r²SCAN+rVV10 predicts that hexagonal ordered Ta₀.₅Nb₀.₅Te₂ (space group No. 187) has a mean Bader atomic volume of tantalum of 16.2 Å³, a mean Bader atomic volume of niobium of 15.9 Å³ and a mean Bader atomic volume of tellurium of 33.6 Å³.

r²SCAN+U gives cubic InMnF₃ (space group No. 221) a mean Bader atomic volume of manganese of 9.6 Å³, a mean Bader atomic volume of indium of 24.9 Å³ and a mean Bader atomic volume of fluorine of 13.9 Å³.

r2SCAN gives Sc5Sb (space group Cmmm) a mean Bader atomic volume of scandium of 19.4 Å³ and a mean Bader atomic volume of antimony of 40.1 Å³.

r2SCAN predicts that TiCoCuGa (space group F-43m) has a mean Bader atomic volume of titanium of 9.8 Å³, a mean Bader atomic volume of cobalt of 14.3 Å³, a mean Bader atomic volume of copper of 13.6 Å³ and a mean Bader atomic volume of gallium of 13.9 Å³.